Computed values

crystal  space group  system  functional  remark  result
CoSi2  Fm-3m  Pt on Si's site  PBEsol on r²SCAN geometries  not checked against measurements  solution energy of Pt relative to bulk Pt and bulk Si 1.14 eV
beta-Si3N4  P63/m  Al on Si's site next to C on Si's site, charge 0, C1 symmetry, local vibrational mode: the 2nd highest of 3  r2SCAN meta-GGA  -  KE(defect C)/KE(mode) 0.58; squared amplitude of the normalised mass-weighted eigenvector on one N atom at a distance of 1.39 Å from the defect C 0.16; squared amplitude of the normalised mass-weighted eigenvector on one N atom at a distance of 1.41 Å from the defect C 0.07; squared amplitude of the normalised mass-weighted eigenvector on one N atom at a distance of 1.36 Å from the defect C 0.05; angle between the c axis and the displacement of the defect C atom 49 °
free-standing (0001) film of 8 cation layers cut from layered hexagonal (P63/mmc) AlN  -  indexed on a 3.3 × 3.3 × 4.1 Å cell, bare  r²SCAN+rVV10  not checked against measurements  average metal–nitrogen bond distance for surface N bonded to 4 cations 1.95 angstrom; average Bader charge on surface N atoms bonded to 4 cations -2.40 e
Si  -  pair made of a substitutional nitrogen atom and a substitutional carbon atom, charge 0, spin 1/2, about C3v symmetry, nucleus: Si with 4 Si at 2.35 to 2.36 Å, 5.54 Å from the atom with the most spin, mean of 3 alike  HSE06 hybrid DFT  sensitive to the k-mesh; rough, as it's sensitive to the k-mesh; the isotropic part lacks core polarization  eigenvalue of A(²⁹Si) closest to zero -4.96 MHz; ²⁹Si principal hyperfine coupling constant (intermediate in magnitude) -5.40 MHz; ²⁹Si HF tensor principal value Aii (largest in magnitude) -10.9 MHz
the gas-phase protolysis Rh(C2H4)2(acac) + HCl → Rh(C2H4)2Cl + Hacac  -  Hacac: acetylacetone (enol), acac: acetylacetonate  ωB97X-D3(BJ)  -  Rh–O bond distance (reacting bond, first reactant) 2.05 angstrom; Mayer bond order (MBO) of the reactive Rh–O bond in the first reactant 0.72; first reactant's Hirshfeld charge on rhodium 0.36 e; r(H-Cl) for the reacting bond of reactant 2 1.28 angstrom; second-reactant Mayer bond order for the H–Cl bond that undergoes reaction 0.99
amorphous In-Ga-Zn oxide (In:Ga:Zn = 1:3:6)  -  O atom (neighbours Zn at 1.97 Å (which has 4 O), Zn at 2.01 Å (5 O), Zn at 2.05 Å (5 O), In at 2.10 Å (6 O)), defect-free, quenched sample 1, 1 eV broadening, energy scale calibrated to ZnO's measured peak  r²SCAN with a full core hole  not checked against measurements; a learned potential made the glass  O K-edge XAS peak cross-section (1st of 3 peaks) 1.02 Mb; oxygen K-edge photoabsorption cross section at peak 2 of 3 0.75 Mb; O K-edge absorption cross section at the 3rd of 3 peaks 0.44 Mb
zinc-blende SiC  -  interstitial arsenic atom  r²SCAN with HSE06 band edges  a lower state may be missing; the guest may have taken a host atom's site; such peaks were too low in GaN  emission peak energy for radiative hole capture in charge state +1 0.86 eV
Si:Bi (Fd-3m, 3.12 at.% substitutional, N_Bi = 1.5×10²¹ cm⁻³)  -  periodic array of neutral dopants, at the undoped r2SCAN lattice, no spin-orbit coupling  TASK on r²SCAN geometries  the same calculation in HSE06 missed its lab check  calculated host band gap change from the same number of free electrons alone (jellium countercharge, no dopant atoms) -0.034 eV; electron optical mass in the jellium-doped pure host at equal carrier density 0.357 m_e; Drude plasma frequency of the pristine host with the same electron concentration and a uniform compensating background 2.45 eV
TiH(ads) → Ti(ads) + H(ads) on mixed N/Ti-terminated TiN(100)  -  -  RPBE//rev-vdW-DF2  -  activation energy from the adsorbed reactant 1.11 eV
amorphous Ta2O5 with 4.7 OH per nm²  -  reaction O-H* + MoOF4 → O-MoOF3* + HF, 1.27 nm² cell, gas at 10 Pa  transition-state theory on optB88-vdW//r²SCAN+rVV10  r2SCAN+rVV10 missed its lab check on sticking probabilities; a lower path may exist; a proton moves first, over the path's highest saddle; one patch of a glass that a learned potential made; the slab has a lower form; with estimated vibrations  log kb (base 10, backward reaction, s⁻¹) at 250 °C 6.8; log10 γ (γ = reaction probability per collision) at 250 °C 0.0
C  Fd-3m  Ca on C's site, charge -2  r2SCAN meta-GGA  -  Ca self-force constant (same in all directions) 29.3 eV/Å²
a-InGaZnO (In:Ga:Zn = 5:1:6)  -  In atom (neighbours O at 2.02, 2.05, 2.13 and 2.13 Å; nearest metal Zn at 3.04 Å; 2.29 Å from the defect) at an O vacancy (charge +2; the missing O was bonded to 1 In, 1 Ga and 2 Zn; nearest metals Zn at 2.0 Å, Ga at 2.1 Å, In at 2.3 Å, Zn at 2.8 Å and Zn at 3.0 Å)  LAK ΔSCF on r²SCAN geometries  not checked against measurements; a learned potential made the glass; without the cell's charged background, about 0.2 eV higher per unit of positive charge  In 3d core-level binding energy shift relative to the In average in the defect-free film 0.46 eV
dissociative electron capture by B(NH2)2 in the gas phase giving B(NH2) + NH2⁻  -  -  r²SCAN-D4//ωB97X-D3(BJ)  not checked against measurements  thermochemical threshold Eth(0 K) 3.63 eV
TS1 for Al–N cleavage by HCl in the AlN cluster model Al(OH)2(H2O)-NHAl(OH)2(H2O) in aqueous solution  -  3 further explicit waters, etchant at 1 mol/L, its parts already together, a path on which the metal first binds the new group; at this point: Al-Cl forms  ωB97M-V/SMD//B3LYP-D4  -  Wiberg bond order between the central Al and the leaving N 0.45; partial charge on the central Al from IAO population analysis 1.46 e; IAO charge on the leaving N -1.05 e; forming-bond Al–Cl Wiberg index 0.29
an extra Ba atom in amorphous Si3N4  -  mean over cells' lowest sites  HSE06 on r²SCAN geometries  not checked against measurements; a learned potential made the glass; the guest binds to a flaw of the glass in some cells; a charge between them is left out, as it didn't stay on the guest  (+2/0) transition level above the valence band 1.73 eV
bare (0001)-oriented ruthenium surface  -  ordered monolayer of the phosphonic acid C6H7O3P (R-PO(OH)2 → RPO3* + H2, R = phenyl), 3.97 molecules per nm², 2 per cell  rev-vdW-DF2  this kind of calculation missed its lab check; such tilts were far too large  avg. tail tilt vs. surface normal 2 °